Simulation summary

Q: What does transition-state theory on rev-vdW-DF2//r2SCAN+rVV10 (no better than guessing on published processes) give for the initial uptake of bis(cyclopentadienyl)ruthenium with no inhibitor on bare Ru(0001) versus β-Si3N4(0001) with 6.0 Si-H and 6.0 NH per nm² (precursor at 10 Pa) (remark: this method missed its lab check on sticking probabilities; first steps on ideal surfaces, not a film's selectivity; this approach missed its lab check on selectivity; uptake on H-terminated Si3N4 may be too low; uptake on Ru(0001) may be too high)?
A: The log10 uptake-rate ratio, Ru(0001) vs. H-terminated Si3N4, at 150 °C is 27.8, the log10 uptake-rate ratio, Ru(0001) vs. H-terminated Si3N4, at 250 °C is 23.3 and the log10 uptake-rate ratio, Ru(0001) vs. H-terminated Si3N4, at 350 °C is 20.2.